Simulation summary

Calculations on B_Si-H_i in low quartz (silica) (charge +1, spin 1/2, about C1 symmetry, nucleus: O with 1 B at 1.41 Å and 1 Si at 1.65 Å, 2.24 Å from the atom with the most spin) with HSE06 (remark: HSE06, which gave the structure, may spread the hole too far) yield a PAW-sphere p spin population of the atom of 0.268 electrons.